Computed values

amorphous SiOCN network in which 11% of the atoms are hydrogen (simulation cell Si40O40N18C10H14), reaction Si-N + CH3OH → Si-OCH3 + H-N of one molecule with one Si-N bond, at one 1.74 Å bond picked for a low transition state, with the attacked Si bonded to 1 O and 3 N, and the leaving N to 3 Si at angles of 110° and 115° to the bond, at the transition state
functional: r²SCAN+rVV10
remark: the glass is a bond-switching model; the attacked bond doesn't fully break
imaginary frequency (rest of the glass fixed): 917 cm⁻¹
distance of the departing nitrogen atom from the attacked silicon atom: 1.88 Å
distance of the molecule's oxygen atom from the attacked silicon atom: 1.91 Å
distance between the attacking molecule's oxygen and the transferring hydrogen: 1.27 Å
N···H distance (leaving atom to transferred atom): 1.23 Å

amorphous As2Se3 network, reaction As-Se + NH3 → As-NH2 + H-Se of one molecule with one As-Se bond, one 2.41 Å bond taken as typical, in a 94° As–Se–As linkage with 3 Se on the attacked As and 2 As on the leaving-group Se, on reaching the transition state
functional: r²SCAN+rVV10
remark: a learned potential made the glass; a higher saddle may lie on the way
imaginary frequency (rest of the glass fixed): 115 cm⁻¹
distance of the departing selenium atom from the attacked arsenic atom: 3.52 Å
distance of the molecule's nitrogen atom from the attacked arsenic atom: 1.87 Å
distance between the attacking molecule's nitrogen and the transferring hydrogen: 2.01 Å
Se···H distance (leaving atom to transferred atom): 1.50 Å